DFT results

A (110) film of BaCaZn (about 11 Å thick, with La for the outermost Ba) was studied in HSE06, where its calculated band gap equals 0.00 eV.
Within LDA, Mg5Zr4 [#139] (remark: doubtful: it includes the strain energy of another functional's geometry) is found to have an energy of formation of 0.03 eV per atom.
A V_O× center in BaLaAl2O6 [#225] (40 atoms per supercell, pure elements as reference) was studied in MS-B86bl (remark: doubtful: it includes the strain energy of another functional's geometry), where its defect formation energy equals -0.09 eV.
A (10-10) slab of SrAu2AgAl2 [#164] (slab thickness = 11.5 Å) was studied in PBEsol, where its surface energy equals 1.34 J/m².
Within r2SCAN, an O_i× center in Ag2IrF6 [#162] (27-atom simulation cell) is found to have a density of states within about 0.4 eV of the Fermi level of 0.404 states/eV per atom, a spin polarisation near the Fermi level of -27.16 %, a net spin moment of the cell of 4.389 μB and a largest spin moment on one atom of 0.695 μB.
Sc3Rh2Ag [#123] was studied in r2SCAN, where its volume equals 17.7 Å³ per atom.
Within r2SCAN, Cd substituting for Zn in Ag2ZnI4 [Pmn21] (1 in 4) is found to have a substitution energy of -0.04 eV.
Within r2SCAN, a (11-20) slab of Rh4Co [#166] (slab thickness = 4.0 Å) (remark: doubtful) is found to have a net moment of 0.67 μB per atom.